At the r2SCAN+rVV10 level, a free-standing (110) film of 8 cation layers cut from polar orthorhombic (Pca21) Hf0.5Zr0.5O2 (polar axis c, Hf and Zr in alternate planes, 2×1 cell, bare) (remark: not checked against measurements) shows an effective coordination number in cation layer 1 (counted from the surface, mean of both faces) of 5.3, an effective coordination number in cation layer 2 (counted from the surface, mean of both faces) of 6.6, an effective coordination number in cation layer 3 (counted from the surface, mean of both faces) of 6.9 and an effective coordination number in cation layer 4 (counted from the surface, mean of both faces) of 6.8.

At the rev-vdW-DF2 level, the ring species cyclo[CH₂CH₂CH₂CH₂CH₂CH₂CH₂CH] adsorbed on Si-terminated IrSi(011), axes ordered b < a < c shows a net Bader charge on the adsorbate of -0.58 e, a work function change on adsorption (one adsorbate per 1.57 nm²) of -0.33 eV and a highest harmonic wavenumber of the adsorbate of 2965 cm-1.

According to r2SCAN+rVV10, the reaction Zn* + 2 F* + TMEDA(g) → Zn vacancy + ZnF2(TMEDA)(g) (TMEDA = tetramethylethylenediamine) at a top Zn atom (originally bonded to 5 F) on (110) surface of ZnF₂ (1.65 nm² slab cell) (remark: not checked against measurements) has an overall reaction energy per atom removed of 2.09 eV.

According to RPBE, CH₃/Ru(0001), clean surface (non-dissociative adsorption, θ = 0.99 nm⁻²) has a shortest bond from adsorbate C to surface Ru of 2.32 Å.

According to r2SCAN, ZrO₂ in the monoclinic P21/c phase with cation-site fractions of 6.25% Y and 6.25% Gd and a compensating O-site vacancy fraction of 3.12% (σ = 0, single SQS configuration, Zr₂₈Y₂Gd₂O₆₂) (remark: not checked against measurements; a more distorted form of the stress-free polar phase is lower) has an energy relative to the polar Pca21 phase of -40.7 meV per formula unit.

According to ωB97M-V//ωB97X-D3(BJ), the gas-phase dissociation AlMe2(OPh)⁺ → AlMe2⁺ + OPh (remark: not checked against measurements) has a dissociation energy at 0 K of 2.66 eV.

At the ωB97M-V//r2SCAN+rVV10 level, the reaction Zr(acac)* + F* + Sn(acac)2(g) → Zr(acac)2* + SnF(acac)(g) at a top Zr atom (originally bonded to 6 F) on amorphous-state ZrF₄ (1.39 nm² slab cell) (remark: not checked against measurements; a state may be metastable; crowded by its periodic images; one site of one small amorphous model) shows a reaction energy of the ligand's uptake of -0.78 eV.

At the r2SCAN+rVV10//rev-vdW-DF2 level, CH₃C(CH₂)CH₂* on the Mo/N-terminated β-Mo₂N(001) surface (remark: the same calculation in rev-vdW-DF2 missed its lab check) shows a formation energy (against CH4(g) and H2(g)) of 2.16 eV.

At the HISS level, substitutional F on the O site in amorphous In-Zn-O (In:Zn = 1:2) (O site with initial bond lengths O–Zn 1.92, 1.99, 2.08 Å and O–In 2.10 Å, Fermi level at the CBM, chemical potentials from ½F₂ and ½O₂) (remark: a learned potential made the glass; not checked against measurements; one site in one model) shows a formation energy (charge -1) of 0.79 eV.

According to harmonic transition-state theory on r2SCAN+rVV10//rev-vdW-DF2, the conversion of Al(iPr2AMD)Cl₂* to AlCl₂* and iPr2AMD* on CoAl(110) with both Al and Co in the terminating layer (iPr-amd: N,N'-diisopropylacetamidinate) (remark: the same calculation in rev-vdW-DF2 missed its lab check on barriers; the slab's lower magnetic state isn't used) has a log10 of the backward rate constant in s⁻¹ (300 °C, per site at unit coverages) of 10.3 and a log10 of the reaction probability per collision from the gas (300 °C) of 0.0.

At the r2SCAN+rVV10 level, an unsupported 8-cation-layer HfO₂ (1̄01) slab cleaved from the monoclinic P21/c phase (surface loading of 5 H₂O for every 35 Å² of each face) (remark: not checked against measurements) shows a surface stress along the cell's 5.18 Å edge (positive if tensile) of -0.10 N/m, a surface stress perpendicular to the cell's 5.18 Å edge (positive if tensile) of 1.53 N/m and a magnitude of the shear surface stress along the cell's 5.18 Å edge of 0.14 N/m.

According to scalar-relativistic r2SCAN, a free pair of neutral nickel and rubidium atoms (head-on impact, CM-frame energies, lowest electronic state obtained) (remark: not checked against measurements) has a distance of closest approach (at 1000 eV) of 0.588 Å and a distance of closest approach (at 3000 eV) of 0.4082 Å.